Calculated properties

Task: estimate the r2SCAN+rVV10 result for wurtzite GaN with 4.17% Sr and 4.17% Si on the cation sublattice (zero stress, single Ga₄₄Sr₂Si₂N₄₈ SQS, homogeneous polarization switching via the nonpolar h-BN-like phase).
Answer: mean anion displacement relative to the cations 1.283 Å and anion effective charge Z_eff averaged over its displacement -2.97 e

Task: estimate the r2SCAN+rVV10 result for Gd-doped polar orthorhombic HfO₂ (Pca2₁) with Gd on 6.25% of cation sites and charge-compensating vacancies on 1.56% of O sites ((001) thin film, in-plane biaxial strain +3%, one Hf₃₀Gd₂O₆₃ quasirandom supercell, homogeneous ferroelectric switching along the Pbcm path in which O²⁻ penetrates the cation planes).
Answer: mean anion displacement relative to the cations 0.768 Å and anion effective charge Z_eff averaged over its displacement -2.11 e